A Ga atom (neighbours O at 1.86, 1.90 and 1.92 Å; nearest metal Zn at 2.92 Å; 1.91 Å from the defect) with the most spin in its sphere at an O vacancy (charge +1; the missing O was bonded to 1 Ga and 3 Zn; nearest metals Ga at 1.9 Å, Zn at 2.5 Å, Zn at 2.6 Å, Zn at 2.7 Å and Ga at 3.6 Å) in amorphous Ga-Zn oxide (Ga:Zn = 1:1) was studied in LAK on r²SCAN geometries (remark: a learned potential made the glass; this form is never the stable one in HSE06), where its s-channel spin population in the atom's projector augmented-wave sphere equals 0.167 electrons, its l = 1 projected spin population in the atom's PAW augmentation sphere equals 0.116 electrons and its net spin of d character in the atom's projector augmented-wave sphere equals -0.001 electrons.
an isolated pair of neutral Ge and Lu atoms (lowest electronic state found, head-on collision, by centre-of-mass energy) was studied in scalar-relativistic PBE0 (remark: not checked against measurements), where its apsis of the collision at 1000 eV equals 0.660 Å and its apsis of the collision at 3000 eV equals 0.4834 Å.
The reaction Si-C + H2O → Si-OH + H-C of one molecule with one Si-C bond in a-SiC:H with 42 at.% H (modeled as Si₄₀C₄₄H₆₀) (at one 1.91 Å bond picked for a low product, with the attacked Si bonded to 1 H and 3 C, and the leaving C to 1 H and 3 Si at angles of 101°, 103° and 131° to the bond) was studied in PBE0-D3(BJ) on r²SCAN+rVV10 geometries (remark: the glass is a bond-switching model), where its calculated Γ-point band gap of the cell before the molecule is introduced equals 4.47 eV, its calculated reactant-state energy gap of the cell at the Gamma point (molecule alongside) equals 4.48 eV, its calculated HOMO–LUMO gap of the transition-state cell at Γ equals 4.42 eV and its calculated Eg(Γ) of the product cell equals 4.47 eV.
a (112̄0)-cut slab of B4 (wurtzite, P63mc) AlN with 10 cationic layers and vacuum on both sides (pristine surfaces, 2D lattice optimized, areas of the initial as-cut cell) was studied in r²SCAN+rVV10 (remark: not checked against measurements), where its average surface M–N_3c bond length equals 1.81 Å and its ⟨q_Bader⟩ of surface N_3c equals -2.34 e.
Within PW6B95-D3(BJ)//ωB97X-D3(BJ), Ti(CH₃)Cl₃ + SiH₄ → Ti(SiH₃)Cl₃ + CH₄ (silylation, gas phase) (remark: not checked against measurements) is found to have a H(products) − H(reactants) at 298 K of -6.1 kJ mol⁻¹.
Within HSE06 on r²SCAN geometries, an O atom (bonded to 1 In, 1 Ga and 2 Zn; to 1 In, 1 Ga and 1 Zn without the defect; 3.87 Å from the defect) at an O vacancy holding two H (charge +2; as one H on metal and a hydroxyl; the missing O was bonded to 2 In, 1 Ga and 1 Zn; nearest metals Ga at 1.9 Å, Zn at 2.1 Å, In at 2.3 Å, In at 2.5 Å and Zn at 3.3 Å) in amorphous InGaZnO4 (cooled at 3 K/ps) (remark: such values missed their lab check; a learned potential made the glass; the sign means little, as η is near 1) is found to have a ¹⁷O quadrupolar coupling constant C_Q of 4.33 MHz.
Within r2SCAN, non-polar orthorhombic (Pbcn) HfO2 with Mo on 6.25% of the cation sites and compensating vacancies on 3.12% of the cation sites (stress-free, one quasi-random Hf29Mo2O64 cell) (remark: not checked against measurements) is found to have a calculated band gap Eg (counting any defect levels) of 2.45 eV.
Within scalar-relativistic CCSD(T), an isolated pair of neutral O and Zr atoms (lowest electronic state found, spin-unrestricted) (remark: less sure, as one determinant describes the pair poorly; unlike r2SCAN's) is found to have a net unpaired electron count at an internuclear distance of 0.7 Å of 2.
Within r²SCAN+rVV10, a gain peak (mostly the Si-H stretch of SiH bonded to three C; the lower in wavenumber of 2 such) in the infrared difference spectrum (after less before, reacting groups only, field normal to the surface, 20 cm-1 line width) of the step Si-H* + HfCl4 → Si-HfCl3* + HCl on 4H-SiC(0001), with one H on each top Si atom (1.0 nm² cell) (remark: not checked against measurements; the product may have lower forms) is found to have an increase in IIR per cell, reported as one line of the same peak amplitude of 110 km/mol.
The reaction [C4H10O3P]* + Ru(PhEt)(Et-chd) → [C4H10O3P]Ru(PhEt)* + Et-chd (Ru(PhEt)(Et-chd) = (1-ethyl-1,4-cyclohexadiene)(ethylbenzene)ruthenium) at a full inhibitor layer of butylphosphonic acid (bound by BuPO3H2 → PC4H10O3* + ½ H2; 5.6 per nm²) on clean (100) surface of TiN (1.78 nm² periodic slab, gas held at 10 Pa) was studied in transition-state theory on r²SCAN+rVV10 (remark: not checked against measurements; from a constrained structure, not a true saddle; its electronic state is in doubt; with estimated vibrations), where its Arrhenius activation energy Ea with the adsorbed state as initial state, T = 250 °C equals 8.89 eV, its log10 of the prefactor of the reaction from the adsorbed state in s⁻¹ at 250 °C equals 13.9 and its log10(k/s⁻¹) from the adsorbed state at 250 °C equals -71.7.
N_O in tetragonal GeO₂ (minimum-energy configuration at every charge state) was studied in HSE06 (remark: not checked against measurements), where its acceptor ionization energy (0/-1) equals 2.24 eV, its d(ET − EV)/dp, 0/-1 level equals 5 meV/GPa and its pressure coefficient of the energy separation from the (0/-1) level up to the CBM equals 48 meV/GPa.
the reaction Ni(iPr-amd)2* → Ni(CH3CH(CH2)NC(CH3)NCH(CH3)CH3)(iPr-amd)* + H* on Al/Ni-terminated NiAl(110) precovered with 0.6 iPr-amd per nm² (1.64 nm² cell, iPr-amd: N,N'-diisopropylacetamidinate) was studied in optB88-vdW//rev-vdW-DF2 (remark: the same calculation in rev-vdW-DF2 missed its lab check on clean surfaces' barriers; the clean surface was searched harder than the layer), where its transition-state energy relative to that on the clean surface, both referenced to the gas phase equals 0.30 eV.
Within B2GP-PLYP-D3(BJ)//ωB97X-D3(BJ), gaseous TaH3 (name: tantalum trihydride) (remark: not checked against measurements) is found to have an IP_vert of 7.89 eV, an adiabatic ionization energy of 7.71 eV, a vertical electron affinity of 0.62 eV, an electron affinity E(optimized neutral) − E(optimized anion) of 0.76 eV and an anion vertical detachment energy of 0.96 eV.
La,Nb-codoped polar orthorhombic HfO₂ (Pca2₁) with 3.12% La and 3.12% Nb on the cation sites (no applied stress, one quasirandom Hf₃₀LaNbO₆₄ supercell, lowest-energy route found for polarity inversion of 32 f.u., path unconstrained) was studied in r²SCAN+rVV10 (remark: not checked against measurements), where its ΔEsw (switching barrier) equals 58.4 meV per formula unit.
Within rev-vdW-DF2, cyclo-C(CHCH₃)CHCHCHCH_ads at the Ru(0001) surface is found to have a shortest adsorbate-to-substrate C–Ru bond distance of 2.14 Å and a longest intra-adsorbate C-C bond length of 1.51 Å.
gaseous TeMe(NHMe) (name: methyl(methylamido)tellurium) was studied in binary-encounter-Bethe (BEB) theory on Hartree-Fock orbitals with an ωB97M-V threshold (remark: not checked against measurements), where its Maxwellian electron-impact ionization rate coefficient at Te = 2 eV equals 8.9e-16 m³/s, its Maxwellian electron-impact ionization rate coefficient at Te = 3 eV equals 5.1e-15 m³/s, its Maxwellian electron-impact ionization rate coefficient at Te = 5 eV equals 2.5e-14 m³/s and its Maxwellian electron-impact ionization rate coefficient at Te = 10 eV equals 1.1e-13 m³/s.
the [AgI₂]⁻ anion in water (singlet with a linear ligand arrangement) was studied in B3LYP-D4/C-PCM with no outer waters, where its Ag-I distance equals 2.679 Å.
A C atom (in C6H16NSi; bonded to 2 H, N and C; one of 2 alike) of the adsorbed product of the step O-H* + SiMe3(NEt2) → O-SiMe2(NEt2)* + CH4 on OH-terminated α-cristobalite SiO₂(101) bearing 4.9 single Si–OH groups per square nanometer (adsorbed at an areal density of 0.61/nm²) was studied in r²SCAN+rVV10 (remark: the product may have lower forms), where its shortest C–H bond equals 1.09 Å, its maximum C–H bond length equals 1.10 Å, its carbon–nitrogen bond length equals 1.49 Å, its C–C bond length equals 1.52 Å and its vertical distance above the highest heavy atom of the adsorbate-free surface equals 1.8 Å.
interstitial H at the coincidence interface of Si-terminated CoSi2(111) with two sheets of graphene (one solute atom per 1.10 nm², matched at 3:7 surface cells, rotated by 10.9°, graphene strained by 0.1% and 0.1%) was studied in r²SCAN+rVV10 (remark: the same calculation in r2SCAN missed its lab check; an idealized interface, with no sites tried inside the graphene), where its Rice-Wang strengthening energy per solute atom (positive = strengthening, negative = embrittling), solute remaining on the CoSi₂ surface equals 0.01 eV and its ΔW_sep/A, solute on the CoSi₂ fracture surface equals 0.00 J/m².
the step in which adsorbed CH₃CH₂C(O)CCHC and adsorbed O react to give adsorbed CH₃CHC(O)CCHC and adsorbed OH on Mo(110) was studied in RPBE//rev-vdW-DF2, where its Ea relative to separately adsorbed reactants equals 1.36 eV.
Within RPBE//rev-vdW-DF2, gamma-TiH (P4₂/mmc, tetragonal) (remark: not checked against measurements) is found to have a free energy of formation at 200 °C from solid titanium and H₂ gas at 1 bar, with harmonic phonons of -0.107 eV per atom, a free energy of formation at 300 °C from solid titanium and H₂ gas at 1 bar, with harmonic phonons of -0.070 eV per atom and a free energy of formation at 400 °C from solid titanium and H₂ gas at 1 bar, with harmonic phonons of -0.033 eV per atom.
An O atom (bonded to 1 In, 1 Ga and 1 Zn at 1.85 to 2.06 Å) in amorphous oxide with a metal composition of In:Ga:Zn = 10:1:1 (non-defective cell, melt-quench realization 4) was studied in r2SCAN (remark: such values missed their lab check; a learned potential made the glass), where its ¹⁷O quadrupolar coupling constant C_Q equals 5.50 MHz and its η (EFG) equals 0.25.
Within rev-vdW-DF2//r²SCAN+rVV10, the reaction [C5H7O2]* + Mo(PhEt)2 → [C5H7O2]Mo(PhEt)* + PhEt (Mo(PhEt)2 = bis(ethylbenzene)molybdenum) at a full inhibitor layer of acetylacetone (enol) (bound by Hacac + OH* → C5H7O2* + H2O; 3.6 per nm²), less one molecule per cell, on a-Al₂O₃ (7.2 OH/nm²) (cell footprint 1.11 nm²) (remark: not checked against measurements; one patch of a glass that a learned potential made; the slab has a lower form) is found to have a ΔEr for forming the adsorbed products from the non-interacting reactants of 0.64 eV and a reaction energy from the separated reactants to the separated products of 1.17 eV.
Within rev-vdW-DF2, the loss of one H atom from adsorbed CH₃CH(CH₃)OH to the Ir(111) surface, leaving CH₃CH(CH₃)O* and H*, at a fluorine precoverage of 11.6 atoms per nm² (1.03 nm² of surface per periodic cell) (remark: this method missed its lab check on clean surfaces' barriers) is found to have a forward activation barrier from the adsorbed reactant of 1.39 eV and a transition-state energy relative to that on the clean surface, both referenced to the gas phase of -0.74 eV.